With DD-PBE0 on HSE06 geometries, we obtain for Ag at the Ga position in zinc-blende GaAs (charge -1, spin 1/2, about C1 symmetry, nucleus: As with 3 Ga at 2.40 to 2.44 Å and 1 Ag at 2.51 Å, 4.06 Å from the atom with the most spin) (remark: sensitive to the k-mesh; the isotropic part lacks core polarization) a ⁷⁵As isotropic hyperfine coupling constant a$_{iso}$ of 39.9 MHz and a ⁷⁵As anisotropic hyperfine constant b (A∥ = a + 2b) of 31.4 MHz.